DFT results

Within PW91, AlBN₂ [P4̄m2] (remark: doubtful: it includes the strain energy of another functional's geometry) is found to have an energy of mixing from BN and AlN in the F-43m structure of 333.6 meV/atom.